DFT results

* ordered Al0.5Ga1.5SSe2 (Cm, no. 8): vdW-DF3-opt2 (remark: doubtful: it includes the strain energy of another functional's geometry) energy of mixing from Ga2SSe2 and Al2SSe2 in the I41md structure 2.127 meV/atom